formula, symmetry, system, method, remark, result
TiPtS4, I41md, -, SevenNet-0 (machine-learned potential), -, highest zone-centre vibration of the computed cell 421.8 cm⁻¹
Na6S2O9, I4/mmm, "neutral S vacancy, 34-atom cell, from the pure elements", DFT (LDA), doubtful: it includes the strain energy of another functional's geometry, formation energy 14.02 eV